Q: What does HSE give for TiAl2Si in I4/mmm?
A: The formation energy from the elements is -0.43 eV atom⁻¹.

Q: What does r²SCAN give for ZrMoN in P31m, #157?
A: The ρ is 8.082 g/cm^3, the ⟨d_NN⟩ is 2.144 Å, the unit cell dimension a is 5.338 Å, the c is 5.025 Å and the mean bond length between the Zr site and its 3 nearest neighbours is 2.258 Å.